Calculated properties

r²SCAN+rVV10 gives ScCrW4 in Cm (at 3 GPa) a computed band gap of 0.00 eV.